DFT results

According to r²SCAN ΔSCF on r²SCAN+rVV10 geometries, a C atom (bonded to H, 2 C and Ru, and to Si of the surface) of intact adsorbed (benzene)(1,3-cyclohexadiene)ruthenium on dehydrated a-SiO2 (strained, exposed Si sites, 1.4 free OH nm⁻²) (adsorbate coverage of 0.69 per nm²) (remark: not checked against measurements; one small patch, and a learned potential made the glass; the surface is metastable, as it has a lower form) has a core-level C 1s binding-energy shift (relative to C bonded to H, 2 C and Ru in gaseous Ru(C6H6)(chd), 1.43, 1.52 and 2.16 Å from its heavy neighbours) of 1.92 eV, an initial-state part of the C 1s shift (relative to C bonded to H, 2 C and Ru in gaseous Ru(C6H6)(chd), 1.43, 1.52 and 2.16 Å from its heavy neighbours) of 2.39 eV and a final-state (screening) part of the C 1s shift (relative to C bonded to H, 2 C and Ru in gaseous Ru(C6H6)(chd), 1.43, 1.52 and 2.16 Å from its heavy neighbours) of -0.47 eV.

According to PBEsol ΔSCF on r²SCAN+rVV10 geometries, a C atom (in C13H17HfO; bonded to 3 C and Hf; one of 2 alike) of the adsorbed product of the step O-H* + Hf(MeCp)2Me(OMe) → O-Hf(MeCp)2(OMe)* + CH4 on hydroxylated (-111) surface of monoclinic HfO2 with 2.3 terminal and 2.3 bridging OH groups per nm² (adsorbate coverage of 0.76 per nm²) (remark: not checked against measurements; the product may have lower forms) has a core-level C 1s binding-energy shift (relative to C bonded to 3 C and Hf in gaseous Hf(MeCp)2Me(OMe)) of -0.13 eV.